SrIn2P2 in P63/mmc by DFT (r2SCAN) → formation energy -0.79 eV atom⁻¹